First-principles data

Within r2SCAN with HSE06 band edges, the point defect Sc_i in Sc3InS6 (scandium indium sulfide) [R3] (remark: further charges may be stable) is found to have an unpaired-spin count for q = +3 of 0.00, an unpaired-spin count for q = +2 of 1 and an unpaired-spin count for q = +1 of 0.00.
Within r2SCAN with HSE06 band edges, the point defect O_P in HgP2 (mercury phosphide) [Pna21] (on the 4a site, fractional coordinates 0.01, 0.73, 0.15) is found to have a zero-phonon line energy E_ZPL for capture of an electron by the defect with charge 0 of 1.08 eV, a relaxation energy E_rel (electron capture, initial charge 0) of 0.44 eV, an average phonon energy ⟨ħω⟩ for electron trapping at a defect of charge 0 of 28 meV, a classical electron capture barrier ΔEb (initial charge 0) of 0.24 eV, a free-to-bound emission peak (radiative electron capture, initial q = 0) of 0.64 eV and an emission FWHM at 300 K for electron capture in charge state 0 of 0.37 eV.
Within r2SCAN+rVV10, the (60-1) As2 O4 Sr1 surface [C2] (terminated by As (out of SrAsO), with O, AsO, O, SrAsO, O, AsO, O, SrO (out of SrAsO) and SrAsO beneath, from the bulk band edges) is found to have an ionization potential of 6.25 eV.
Al on Zn's site in MgZn2Te3 [Cc] (site 4a at 0.0 0.42 -0.0) was studied in r2SCAN+rVV10 with HSE06 band edges, where its (1+/1−) charge transition level above the VBM equals 2.27 eV and its (1+/1−) charge transition level below the CBM equals 0.32 eV.
Within DFT (r2SCAN), the neutral point defect v_Ca in Ca1 O4 Se1 [Cmce] (at the Ca-rich extreme) is found to have a defect formation enthalpy ΔHf of 12.56 eV.
Within DFT (r2SCAN), the (001) surface of LaCuNb2O7Br [P4/mmm] (ending in half a plane of CuBr over O) is found to have a specific surface energy of 0.43 J/m2.
Within DFT (r2SCAN), the (110) CsCl-type OsAl surface (OsAl-terminated, with OsAl beneath) is found to have an outward relaxation of surface Os atoms relative to the slab center of -0.04 Å and an outward relaxation of surface Al atoms relative to the slab center of 0.02 Å.
Within DFT (r2SCAN), the (100) surface plane of Zr3Si (zirconium silicide) [P42/n] (Zr-terminated, with Si and Zr beneath) is found to have a specific surface energy of 1.95 J/m2.